At the HSE06+D3 level, Sb$_2$Te$_2$S in R-3m, rhombohedral shows a heat of formation of -0.2 eV atom⁻¹.